formula & case & method & remark & result \\
\hline
interstitial H in amorphous In-Ga-Zn oxide (In:Ga:Zn = 4:2:3) & Fermi level at the conduction band minimum, against ½H2 & HSE06 (relaxed in HSE06) & a learned potential made the glass; not checked against measurements & standard deviation over samples of the formation energy at the most stable site (charge +1) 0.14 eV; standard deviation over samples of the formation energy at the most stable site (charge -1, counting only the hydride at -1) 0.38 eV \\
interstitial H in amorphous InGaZnO4 of low density (5.53 g/cm³) & Fermi level at the conduction band minimum, against ½H2 & r2SCAN & a learned potential made the glass; not checked against measurements & standard deviation over samples of the formation energy at the most stable site (charge +1) 0.12 eV; standard deviation over samples of the formation energy at the most stable site (charge -1, counting only the hydride at -1) 0.23 eV \\
oxygen vacancy (V_O) in amorphous indium gallium zinc oxide with In:Ga:Zn = 1:1:4 & Fermi level at the conduction band minimum, against ½O2 & DD-PBE0 & a learned potential made the glass; not checked against measurements & standard deviation over samples of the formation energy at the most stable site (charge +2) 0.17 eV; standard deviation over samples of the formation energy at the most stable site (charge 0) 0.20 eV \\
H_i in a-In-Ga-Zn-O (In:Ga:Zn = 3:1:1) & Fermi level at the conduction band minimum, against ½H2 & HSE06 & a learned potential made the glass; not checked against measurements & standard deviation over samples of the formation energy at the most stable site (charge +1) 0.13 eV; standard deviation over samples of the formation energy at the most stable site (charge -1, counting only the hydride at -1) 0.14 eV \\